{"formula": "amorphous InGaZnO4 of low density (5.53 g/cm³)", "case": "Zn atom (bonded to 3 O and 1 H; to 5 O without the defect; 1.69 Å from the defect) at an O vacancy holding one H (charge -1; as H on metal; the missing O was bonded to 1 Ga and 3 Zn; nearest metals Zn at 2.0 Å, Ga at 2.2 Å, Zn at 2.5 Å, Zn at 2.5 Å and Zn at 2.7 Å)", "xc": "LAK on r2SCAN geometries", "remark": "such values missed their lab check; a learned potential made the glass; it may ionize in a larger cell; metals trap two of the electrons, and in HSE06 such forms are almost never as stable as charge +1; the sign means little, as η is near 1", "⁶⁷Zn C_Q [MHz]": 19.0}